Computed values

[GGA-PBEsol] ZrVSi in P4/nmm: magnetic moment per atom = 0.00 μB/atom